formula  space group  system  functional  remark  result
beta-Ga2O3  C2/m  Co on Ga's site, on the Ga site with 6 O neighbours at a mean 2.00 Å, net spin 2 μB at charge 0 and 3 μB at charge -1, in a metastable form at charge 0  r2SCAN  a lower electronic state was found; the host also self-traps holes; such barriers missed their lab check, and real ones can be far lower  Marcus capture barrier (hole capture at charge -1) 0.16 eV
zinc-blende GaAs  F-43m  interstitial Rh, net spin 2 μB at charge +1 and 1 μB at charge 0  HSE06  such barriers missed their lab check, and real ones can be far lower  Marcus capture barrier (hole capture at charge 0) 0.46 eV
beta-Si3N4  P63/m  vacancy of N next to interstitial H, on the N site with 3 Si neighbours at a mean 1.73 Å, net spin 0 μB at charge +2 and 1 μB at charge +1  HISS  one charge is never the lowest (negative U); other motions may carry the capture; one vibration describes it poorly; such barriers missed their lab check, and real ones can be far lower  Marcus capture barrier (electron capture at charge +2) 0.62 eV
HfZrO4  Pc  Al on Zr's site next to interstitial H, net spin 1 μB at charge +1 and 0 μB at charge 0  r2SCAN  the same atoms are lower as another defect; one charge would lose its carrier to a band; from an extrapolated curve; such barriers missed their lab check, and real ones can be far lower  Marcus capture barrier (electron capture at charge +1) 2.33 eV
4H-SiC  P63mc  C on Si's site next to a vacancy of Si, on the hexagonal site of Si and the quasi-cubic site of Si, net spin 3 μB at charge -1 and 2 μB at charge -2  r2SCAN  the spin is unsure; such barriers missed their lab check, and real ones can be far lower  Marcus capture barrier (electron capture at charge -1) 0.10 eV
diamond cubic Si  Fd-3m  S on Si's site next to Se on Si's site, net spin 0 μB at charge +2 and 1 μB at charge +1  HSE06  such barriers missed their lab check, and real ones can be far lower  Marcus capture barrier (electron capture at charge +2) 1.35 eV
monoclinic HfO2  P21/c  N on O's site next to N on O's site, on the O site with 4 Hf neighbours at a mean 2.20 Å and the O site with 4 Hf neighbours at a mean 2.20 Å, net spin 1 μB at charge -1 and 0 μB at charge -2, in a metastable form at charge -2  HISS  one charge is never the lowest (negative U); the pair isn't bound at some charges; the host also self-traps holes; such barriers missed their lab check, and real ones can be far lower  Marcus capture barrier (hole capture at charge -2) 0.38 eV
GaN  -  defect pair of a vacant nitrogen site and a beryllium-on-gallium substitution (VN–BeGa), net spin 0 μB at charge +2 and 1 μB at charge +1  r2SCAN  one charge is never the lowest (negative U); such barriers missed their lab check, and real ones can be far lower  Marcus capture barrier (electron capture at charge +2) 0.24 eV; classical capture barrier from the configuration-coordinate curves (hole capture at charge +1) 0.04 eV; Marcus capture barrier (hole capture at charge +1) 0.04 eV
α-quartz SiO2  -  defect pair of a fluorine-on-oxygen substitution and a carbon-on-silicon substitution (FO–CSi), net spin 0 μB at charge +1 and 1 μB at charge 0, in a metastable form at charge +1  r2SCAN  it has rearranged away from the named sites; the carrier changes its orbital on the way; such barriers missed their lab check, and real ones can be far lower  Marcus capture barrier (electron capture at charge +1) 0.01 eV; classical capture barrier from the configuration-coordinate curves (hole capture at charge 0) 0.32 eV; Marcus capture barrier (hole capture at charge 0) 0.37 eV
bixbyite In2O3  Ia-3  Na on In's site, on the In site with 6 O neighbours at a mean 2.18 Å, net spin 1 μB at charge -1 and 0 μB at charge -2  DD-r²SCAN  one charge is never the lowest (negative U); the carrier changes its orbital on the way; the host also self-traps holes; such barriers missed their lab check, and real ones can be far lower  Marcus capture barrier (hole capture at charge -2) 0.07 eV
rutile (TiO2)  -  mercury-on-titanium substitution (HgTi), net spin 1 μB at charge +1 and 0 μB at charge 0  DD-r²SCAN  one charge is never the lowest (negative U); depends on the cell's size; the host also self-traps holes; such barriers missed their lab check, and real ones can be far lower  Marcus capture barrier (hole capture at charge 0) 0.00 eV
InGaZnO4  P2/m  defect pair of a vacant zinc site and gallium on the zinc site (VZn–GaZn), with its cations ordered, net spin 1 μB at charge 0 and 0 μB at charge -1  r2SCAN  one charge is never the lowest (negative U); from an extrapolated curve; such barriers missed their lab check, and real ones can be far lower  Marcus capture barrier (electron capture at charge 0) 1.08 eV; classical capture barrier from the configuration-coordinate curves (hole capture at charge -1) 0.04 eV; Marcus capture barrier (hole capture at charge -1) 0.04 eV